Calculated properties

## TaTi$_3$Li$_8$N$_8$(0001) (space group P-3m1)
r²SCAN results
surface energy: 0.32 J/m²

## BeNiSi(331) (space group F-43m), without spin polarization
r²SCAN results
surface energy: 1.43 J/m²

## YTcRu (space group Cmcm), (001) surface
r²SCAN results
surface energy: 1.94 J/m²

## SnNb$_{12}$Ge$_3$(311) (space group Fm-3)
r²SCAN results
surface energy: 2.04 J/m²

## ScTiB$_2$O$_6$(100) (space group P2/c)
r²SCAN results
surface energy: 0.96 J/m²

## Bi$_2$Sn$_2$O$_7$ (bismuth pyrostannate) (space group P2$_1$2$_1$2$_1$), (112) slab
r²SCAN results
remark: may be polar
surface energy: 1.17 J/m²

## Ga3GeSbAs2 (space group Imm2), (010) surface
r²SCAN results
surface energy: 0.63 J/m²

## Be$_{18}$Si$_5$C$_{14}$(107) (space group P-4m2)
r²SCAN results
remark: may be polar
surface energy: 2.35 J/m²

## ThOs4Sb12 (space group Im-3), (100) surface
r²SCAN results
remark: may be polar
surface energy: 1.04 J/m²

## YBiTe3 (space group R-3m), (0001) surface
r2SCAN+rVV10 results
surface energy: 0.14 J/m²

## C3Ce3Mn (111) surface (space group #63)
r²SCAN results
surface energy: 1.28 J/m²

## Ga$_2$MoTa$_8$Hf(120) (space group Cccm)
r²SCAN results
surface energy: 2.51 J/m²